- InAgTe₂O₈ (C2/m), (001) biaxial strain, ε = +3%: HSE06 hybrid DFT a 9.364 angstrom, length of lattice vector b 6.080 angstrom, mass density 4.622 g/cm3, average nearest-neighbor distance 1.868 angstrom, shortest center-to-vertex distance in the Te coordination polyhedron 1.790 angstrom, longest Te–neighbour distance in the first coordination sphere 1.825 angstrom
- CoY (Cmcm), at the lattice parameters of YGe: GGA-PBEsol lowest Γ-point phonon frequency excluding acoustic modes (imaginary reported as negative) 91.28 cm⁻¹